Computed values

Au2InSn3 (P-4m2) | r2SCAN | calculated Eg: 0.00 eV
Ge2Sb2O (Cmc21) | PBEsol | wavenumber of the lowest-lying optical phonon at the Brillouin zone centre (negative if imaginary): 32.16 1/cm
BaCaSnBi (Pmmm) | r2SCAN | average DOS within approximately ±0.4 eV of the Fermi level: 0.470 states/eV per atom | highest zone-center phonon frequency of the computed cell: 143.7 1/cm
PNO (Cc) | PET-MAD-S 1.6 (machine-learned potential) | wavenumber of the lowest-lying optical phonon at the Brillouin zone centre (negative if imaginary): 212.8 1/cm
IrCu2Al4 (Cmmm) | r2SCAN | bulk resistivity at room temperature: 9.6 μΩ·cm
TiRuAl6 (P4/mmm) | HSE06 | calculated Eg: 0.00 eV
Mg3Ca (P63/mmc) | r²SCAN+SOC | average DOS within approximately ±0.2 eV of the Fermi level: 0.563 states/eV per atom
Rb2CuAuC4 (Pmmm), at 1.5 GPa | evGW@r²SCAN | calculated min. direct gap: 3.503 eV
MgZnSSe (R3m), (10-10) biaxial strain, ε = -1.6% | optB86b-vdW+U | mean atomic volume: 22.3 Å3/atom
Mg2Ge2P3Bi (C2) | PBEsol (remark: doubtful) | average high-frequency dielectric constant: 13.22 | polarization-averaged long-wavelength refractive index: 3.636
Au4Al3 (I4/mmm), strained +5.4% in shear between [110] and [001] | LDA | average DOS within approximately ±0.2 eV of the Fermi level: 0.167 states/eV per atom
VWNbRu (F-43m), same cell size and shape as VWMoRu | OFR2 (remark: doubtful) | average Fermi velocity: 2.805 10⁵ m/s